Within r²SCAN, Ag3IF3 (C2/m) is found to have a DOS at E_F with SOC of 0.68 per eV per atom. monoclinic Na₂AgNpSe₄ (P2/m) was studied in r²SCAN, where its DOS at E_F with SOC equals 0.35 per eV per atom. Within r²SCAN, Np2AsSe (P4/mmm) is found to have a DOS at E_F with SOC of 0.85 per eV per atom. orthorhombic HfTa₅Nb₆ (Immm) was studied in r²SCAN, where its DOS at E_F with SOC equals 1.37 per eV per atom and its cohesive energy E_c including the spin-orbit interaction equals 6.78 eV atom⁻¹.